When K2Ag2TeSe4 [C2/m] is calculated with r²SCAN+rVV10, the mean atoms-in-molecules (AIM) charge on K is 0.80 e, the mean atoms-in-molecules (AIM) charge on Ag is 0.22 e, the mean atoms-in-molecules (AIM) charge on Te is 0.92 e and the mean atoms-in-molecules (AIM) charge on Se is -0.74 e.

We ran DFT (r2SCAN) on CaHf2Pd9 [P4/mmm] and found that its N(EF) including spin-orbit coupling is 0.26 per eV per atom.

We ran DFT (r2SCAN) on SrCaCu2O4 [I4/mmm] and found that its shear modulus is 75.1 GPa, its Young's modulus (Y) is 189 GPa, its Poisson's coefficient ν is 0.26, its density ρ is 5.32 g/cm3, its bulk modulus −V(∂P/∂V) is 122 GPa and its universal anisotropy is 0.99.

When LaFe4Ga8 [I4/mmm] is calculated with DFT (r2SCAN), the E_f is -0.24 eV/atom.

We ran DFT (r2SCAN) on Ag4S2F [Cmcm] and found that its R(450 nm) is 23 %, its R(550 nm) is 17 %, its R(633 nm) is 14 % and its R(650 nm) is 18 %.

When Sr4V4O11 [Pm] is calculated with hybrid DFT (HSE06), the size of the largest magnetic moment inside any vanadium atomic sphere is 1.40 Bohr magnetons.

When La2AgIn [Fm-3m] is calculated with DFT (r2SCAN), the magnetization M is 0.08 Bohr magnetons per atom.

We ran DFT (r2SCAN) on Sr2ZnSi3 [Fmmm] and found that its compression modulus is 62 GPa.